{"compound": "tetragonal Ti2LaBaO6", "space_group": "No. 123", "method": "MACE-MPA-0 (machine-learned potential)", "formation energy per atom [eV per atom]": -3.3}
{"compound": "orthorhombic CrNb3", "space_group": "No. 71", "method": "r2SCAN-L", "formation energy per atom [eV per atom]": 0.1}
{"compound": "monoclinic Cu8PtMn2", "space_group": "No. 12", "method": "PET-OMat-S (machine-learned potential)", "remark": "not the ground state", "formation energy per atom [eV per atom]": 0.0}
{"compound": "orthorhombic PbTlBr3", "space_group": "No. 62", "method": "PBEsol", "formation energy per atom [eV per atom]": -1.0}
{"compound": "monoclinic V3MgO8", "space_group": "No. 12", "method": "r2SCAN", "formation energy per atom [eV per atom]": -2.7}
{"compound": "monoclinic Cu2Ag2Ni3", "space_group": "No. 12", "method": "r2SCAN", "remark": "doubtful", "formation energy per atom [eV per atom]": 0.2}
{"compound": "rhombohedral V2Ti2C3N", "space_group": "No. 166", "method": "MACE-MPA-0 (machine-learned potential)", "formation energy per atom [eV per atom]": -0.9}
{"compound": "orthorhombic ZrSiC2", "space_group": "No. 25", "method": "MACE-MPA-0 (machine-learned potential)", "formation energy per atom [eV per atom]": 0.4}
{"compound": "tetragonal Ga2CoIr2FeHf2", "space_group": "No. 115", "method": "LDA", "formation energy per atom [eV per atom]": -0.7}
{"compound": "monoclinic Au5Mo", "space_group": "No. 10", "method": "PBEsol", "formation energy per atom [eV per atom]": 0.2}
{"compound": "monoclinic BaSBr", "space_group": "No. 12", "method": "LDA", "formation energy per atom [eV per atom]": -2.1}
{"compound": "Mo2In2C", "space_group": "P63/mmc", "method": "r2SCAN", "remark": "doubtful: it includes the strain energy of another functional's geometry", "formation energy per atom [eV per atom]": -0.1}
{"compound": "C2N2O3", "space_group": "Pnma", "method": "PBEsol", "remark": "doubtful: it includes the strain energy of another functional's geometry", "formation energy per atom [eV per atom]": 0.5}
{"compound": "triclinic AgSb2F12 (silver(II) hexafluoroantimonate)", "space_group": "No. 2", "method": "SevenNet-0 (machine-learned potential)", "remark": "doubtful: it includes the strain energy of another functional's geometry", "formation energy per atom [eV per atom]": -2.0}
{"compound": "trigonal In2Cu2AgAu", "space_group": "No. 156", "method": "PBEsol", "formation energy per atom [eV per atom]": 0.0}
{"compound": "Ta2NbGe2", "space_group": "P4/mbm", "method": "MACE-MPA-0 (machine-learned potential)", "formation energy per atom [eV per atom]": -0.3}
{"compound": "orthorhombic Al3CuPtCo", "space_group": "No. 65", "method": "PET-OMat-S (machine-learned potential)", "formation energy per atom [eV per atom]": -0.6}
{"compound": "trigonal VHf2SSe5", "space_group": "No. 156", "method": "HSE06+D3(BJ)", "remark": "doubtful: it includes the strain energy of another functional's geometry", "formation energy per atom [eV per atom]": -1.3}
{"compound": "BaTiP2", "space_group": "R-3m", "method": "HSE06", "formation energy per atom [eV per atom]": -1.1}
{"compound": "ScHfMn4", "space_group": "P4/mmm", "method": "PBEsol", "formation energy per atom [eV per atom]": 0.0}
{"compound": "rhombohedral PdCoGe2Si2", "space_group": "No. 166", "method": "r2SCAN-L", "remark": "doubtful: it includes the strain energy of another functional's geometry", "formation energy per atom [eV per atom]": -0.1}
{"compound": "hexagonal Co7Hf", "space_group": "No. 187", "method": "r2SCAN", "formation energy per atom [eV per atom]": 0.1}
{"compound": "trigonal Ti2Mo2S3Te5", "space_group": "No. 156", "method": "optB88-vdW", "formation energy per atom [eV per atom]": -0.7}
{"compound": "monoclinic Cd4Te2SSe", "space_group": "No. 8", "method": "HSE06", "remark": "doubtful: it includes the strain energy of another functional's geometry", "formation energy per atom [eV per atom]": -0.6}
{"compound": "tetragonal SnHf3Ba4O12", "space_group": "No. 123", "method": "SevenNet-l3i5 (machine-learned potential)", "formation energy per atom [eV per atom]": -3.1}
{"compound": "rhombohedral Hf5C4O", "space_group": "No. 166", "method": "HSE06", "formation energy per atom [eV per atom]": -1.4}
{"compound": "CBr2Te4", "space_group": "Pna21", "method": "LDA", "remark": "doubtful: it includes the strain energy of another functional's geometry", "formation energy per atom [eV per atom]": 0.1}
{"compound": "tetragonal Ga3Co4Mg", "space_group": "No. 123", "method": "r2SCAN", "formation energy per atom [eV per atom]": -0.1}
{"compound": "NiAs-type niobium monosulfide", "system": "NiAs-type starting geometry", "method": "HSE06", "remark": "doubtful: it includes the strain energy of another functional's geometry", "formation energy per atom [eV per atom]": -1.1}
{"compound": "tetragonal CoPt4CrP", "space_group": "No. 123", "method": "AM05", "remark": "doubtful: it includes the strain energy of another functional's geometry", "formation energy per atom [eV per atom]": -0.3}
{"compound": "tetragonal In4P3Bi", "space_group": "No. 121", "method": "PBEsol", "formation energy per atom [eV per atom]": -0.1}
{"compound": "trigonal ZrHf3Sb2As2", "space_group": "No. 164", "system": "P-3m1 ordering, 20% unlike pairs", "method": "PBEsol", "formation energy per atom [eV per atom]": -0.9}